Calculated properties

We ran HSEsol on Cs12Pb11MgBr24Cl12 (No. 12) and found that its formation energy from the elements is -1.50 eV/atom. When ordered Mg0.4375Hg0.5Cd0.0625O (No. 12) is calculated with B3LYP, the calculated band gap including spin-orbit coupling is 3.56 eV, the ρ_calc is 7.80 g/cm³ and the energy above the lowest-energy combination of other phases is 17 meV per atom. We ran r2SCAN+rVV10 on Na2AuSb2 (Cmcm) and found that its mean atomic volume is 26.8 Å^3/atom. We ran r²SCAN on Cr5SiB2 (No. 140) (no spin) and found that its shear modulus μ is 175 GPa and its modulus of elasticity is 432 GPa. When SmGa (Fm-3m) (no spin) is calculated with r²SCAN, the mean atomic volume is 27.6 Å^3/atom. We ran r²SCAN on Co3ZnGa4 (Pmmm) and found that its net magnetization is 0.00 Bohr magnetons per atom. When the (221) surface of Pr5Si4 (P41212) is calculated with r²SCAN, the specific surface energy is 1.06 J m-2. When a (101)-oriented PbSc2O2 surface (No. 139) is calculated with r²SCAN, the work function Φ is 3.91 eV. When Cu32Cd15PtO64 (No. 5) is calculated with r2SCAN+U, the formation energy from the elements is -0.82 eV/atom. We ran r2SCAN+rVV10 on CuCd2AlTe4 (No. 121) and found that its elongation of the Wulff shape is 1.05, its equilibrium morphology flatness is 1, its fraction of the Wulff shape covered by the predominant {hkl} family is 51 %, its mean specific surface energy of the Wulff polyhedron is 0.45 J m-2, its 5 nm particle formation energy is -0.333 eV/atom and its sphericity of the equilibrium crystal shape is 0.93. When Cu24Al7Bi (No. 44) is calculated with r²SCAN, the net magnetization is 0.00 Bohr magnetons per atom. When a (11-21)-oriented CrSi2-type NbGe2 surface is calculated with r²SCAN, the work function Φ is 4.32 eV.